| Crystal | System | Theory | Remark | Result |
|---|---|---|---|---|
| α-cristobalite SiO2 (101) slab, NH2 coverage 4.9 nm⁻² | etch step (*O)SiF3 + Cl2(g) → *OCl + SiClF3(g) (Cl2 breaking the last Si-O back bond; once the site has reacted with 2 HF), cell area 1.63 nm² | transition-state theory on HSE06-D3(BJ)//r²SCAN+rVV10 with a ωB97M-V cluster correction | r2SCAN+rVV10 missed its lab check on barriers; a lower path may exist; the surface is metastable, as it has a lower form | log10 of the elementary-step rate per free surface site in s⁻¹ from the gas at p = 1 Torr and T = 25 °C -54.8; log10 of the elementary-step rate per free surface site in s⁻¹ from the gas at p = 1 Torr and T = 250 °C -30.5; log10 of the elementary-step rate per free surface site in s⁻¹ from the gas at p = 1 Torr and T = 600 °C -17.4; common logarithm of the rate coefficient in s⁻¹ for crossing the barrier from the adsorbed state at 25 °C -50.7; common logarithm of the rate coefficient in s⁻¹ for crossing the barrier from the adsorbed state at 250 °C -23.7; common logarithm of the rate coefficient in s⁻¹ for crossing the barrier from the adsorbed state at 600 °C -9.4 |
| Si(100)-(2×1), with one H on each dimer atom | reaction Si-H* + BCl3 → Si-Cl* + BHCl2 (ligand's swap with surface hydrogen), 1.18 nm² cell | transition-state theory on r²SCAN+rVV10 | not checked against measurements | common logarithm of the reaction rate in s⁻¹ per open site under 1 Torr of reactant gas at 100 °C -4.9; common logarithm of the reaction rate in s⁻¹ per open site under 1 Torr of reactant gas at 200 °C -3.6; common logarithm of the reaction rate in s⁻¹ per open site under 1 Torr of reactant gas at 300 °C -2.7; common logarithm of the reaction rate in s⁻¹ per open site under 1 Torr of reactant gas at 400 °C -2.1; common logarithm of the rate coefficient in s⁻¹ for reaction from the adsorbed state at T = 100 °C 2.7; common logarithm of the rate coefficient in s⁻¹ for reaction from the adsorbed state at T = 200 °C 4.6 |
| otherwise hydrogen-covered germanium (110) surface | reaction BCl3(g) → BCl2* + Cl* (dissociative adsorption) at two bonded surface atoms (bare Ge and bare Ge), 1.36 nm² supercell | transition-state theory on r²SCAN+rVV10 | this method missed its lab check on barriers; a barrierless path may exist | common logarithm of the barrier-crossing frequency per free site, in s⁻¹, from the gas at 1 Torr and 300 °C 3.6; common logarithm of the barrier-crossing frequency per free site, in s⁻¹, from the gas at 1 Torr and 400 °C 3.4; common logarithm of the barrier-crossing frequency per free site, in s⁻¹, from the gas at 1 Torr and 500 °C 3.2; log10 of the rate coefficient in s⁻¹ for crossing the barrier out of the adsorbed state at 300 °C 11.4; log10 of the rate coefficient in s⁻¹ for crossing the barrier out of the adsorbed state at 400 °C 11.5; log10 of the rate coefficient in s⁻¹ for crossing the barrier out of the adsorbed state at 500 °C 11.6 |